MnCa6N5 (P63/mcm, no. 193), NSP calculation / GGA-PBE (remark: doubtful: it includes the strain energy of another functional's geometry) / ΔE vs. FM start: 811.8 meV per Mn atom
MnSbS2Br (C2/m, no. 12), ferromagnetic (001) sheets with alternating magnetization / WC+U (remark: doubtful: it includes the strain energy of another functional's geometry) / ΔE vs. FM start: 5.24 meV per Mn atom
PdMn3N antiperovskite, ferromagnetic (111) sheets with alternating magnetization / r²SCAN (remark: doubtful: it includes the strain energy of another functional's geometry) / ΔE vs. FM start: 125.2 meV per Mn atom
MnSeO4 (manganese selenate) (Cmcm, no. 63), NSP calculation / MS2 (remark: doubtful: it includes the strain energy of another functional's geometry) / ΔE vs. FM start: 590.6 meV per Mn atom